Calculated properties

| crystal | system | method | remark | E_seg relative to the most stable bulk Ir site (negative = bound) [eV] |
|---|---|---|---|---|
| B diffusion along the Σ5 (210)[001] symmetric tilt grain boundary in fcc Ir | - | RPBE | the same calculation in r2SCAN missed its lab check | -1.68 |
| Si hopping along the Ir/TiN coincidence interface (Ir(111) ∥ TiN(111), N-terminated) | periodic interface cell with 16:13 surface cells, 13.9° between the lattices, TiN strain 0.8% × 0.8% | GGA-PBEsol | the same calculation in r2SCAN missed its lab check; an idealized interface | -1.34 |
| Cl diffusion along the coincidence interface of Ir(111) with two sheets of graphene | near-coincidence match of 13:16 surface cells, in-plane rotation 13.9°, misfit accommodated by straining graphene -0.5% and -0.5% | rev-vdW-DF2 | the same calculation in r2SCAN missed its lab check; an idealized interface | -4.19 |
| H diffusion along the coincidence interface of Ir(111) with O-terminated α-quartz SiO2(0001) | matched at 13:4 surface cells, rotated by 13.9°, SiO2 strained by -0.4% and -0.4% | GGA-PBEsol | the same calculation in r2SCAN missed its lab check; an idealized interface | -2.14 |